## hydroxylated α-cristobalite SiO2(101) (single silanols, 4.9 OH/nm²), band of the O-H stretch of weakly hydrogen-bonded OH bonded to Si (one mode per cell) at the reacting site after the step Ga-O-H* + HfCl4 → Ga-O-HfCl3* + HCl (earlier: GaMe3 binds at O-H and loses Me as CH4, then H2O replaces the grafted group's Me with OH, releasing CH4 (twice)), lateral cell size 1.6 nm²
rev-vdW-DF2 results
remark: the product may have lower forms
mean length of the stretching bonds: 0.978 Å